Computed values

Compound & Symmetry & Case & Method & Remark & Result \\
\hline
Ca2Rh & I4/mcm, tetragonal & - & GGA-PBEsol & - & bulk modulus B0 48 GPa \\
Sr2CaBN3 & P4/mmm, tetragonal & - & vdW-DF3-opt2 & without LO-TO splitting & ω_max(Γ) 1668 cm-1 \\
CaGeF6 & Fm-3m, cubic & - & SevenNet-0 (machine-learned potential) & - & bulk modulus B0 56 GPa \\
MoAs & P-6m2, hexagonal & - & GGA-PBEsol & - & bulk modulus B0 203 GPa \\
CaLuLiS3 & C2/m, monoclinic & - & PET-MAD-S 1.6 (machine-learned potential) & without LO-TO splitting & ω_max(Γ) 410 cm-1 \\
Sc2GeSi2 & P4/mbm & - & LDA & doubtful & density of states N(E) averaged over approximately EF ± 0.2 eV 0.432 states/eV per atom \\
La4N2Te3 & C2/c, monoclinic & lattice fixed to that of La4N2Se3 & HSE & without LO-TO splitting & ω_max(Γ) 543 cm-1 \\
TiIrCoIn & F-43m & - & RPA@PBEsol & doubtful: it includes the strain energy of another functional's geometry & heat of formation -0.44 eV atom⁻¹ \\
CsK2Cu3As2 & R-3m, rhombohedral & - & HSE & doubtful & conduction-band effective mass 0.37 m_e \\
NbV4W & F-43m, cubic & - & MACE-MPA-0 (machine-learned potential) & - & bulk modulus B0 214 GPa \\
Ta3Ti3Ge2Si & P-62m, hexagonal & lattice fixed to that of Zr3Ti3Ge2Si & GGA-PBEsol & doubtful & 300 K lattice-scattering resistivity in the basal plane 174.2 μΩ cm; c-axis ρe-ph at 300 K 220.6 μΩ cm; λ 0.512; electron MFP at 300 K 1.757 nm \\
CsPdO6Br & P312 & - & r²SCAN & - & minimum optical phonon frequency ω_min at the Γ point (imaginary modes negative) 52.24 cm-1; mean electronic dielectric constant ε∞ 4.413; isotropically averaged refractive index n(λ → ∞) 2.101 \\
Ga2Te2Se & I41md, tetragonal & - & LC-ωPBE & doubtful: the cell is unstable against strain in DFT & Voigt–Reuss–Hill shear modulus 12.45 GPa; VRH-averaged elastic modulus E 32.38 GPa; C11 75.51 GPa; C12 14.07 GPa; C13 8.06 GPa; C33 42.70 GPa \\
TaRhGe & F-43m, cubic & - & LDA & - & theoretical minimum direct energy gap 1.396 eV \\
Cs2RbIrO6 & Fm-3m & - & HSE & - & density 5.395 g cm⁻³; average nearest-neighbor distance ⟨dNN⟩ 2.222 Å; length of lattice vector a 9.234 Å; average Rb-site bond length (6 nearest neighbors) 2.782 Å \\
ordered Cd0.25Zn0.75Se & Pm, monoclinic & lattice fixed to that of MgZn3Se4 & GGA-PBEsol & without LO-TO splitting & ω_max(Γ) 233 cm-1 \\